DFT results

DFT-PBEsol gives Cu2ZnGaTe4 (I-4) (+1% uniaxial strain along [100], other dimensions held) an electronic density of states near the Fermi level (within about 0.2 eV) of 0.424 states/eV per atom, a strain energy of 0.761 meV atom⁻¹ and a σ (uniaxial, tension positive) of 0.881 GPa.
r2SCAN+SOC gives Y3ScGeBiSe2 (Pm) (lattice parameters set to Y3ScGeBiTe2 values) an electronic density of states near the Fermi level (within about 0.2 eV) of 0.331 states/eV per atom.
rVV10 gives HgInTeI (P3m1) a harmonic average of the effective mass of holes over crystal directions of 0.268 m0, an isotropic shear modulus μ (Hill approximation) of 10.29 GPa, a Young's modulus (Voigt–Reuss–Hill average) of 26.82 GPa, a second-order elastic constant C11 of 40.88 GPa and a second-order elastic constant C12 of 13.11 GPa.
optPBE-vdW gives Mn5Fe4Rh (P4/mmm) a mean atomic volume of 11.7 Å^3/atom.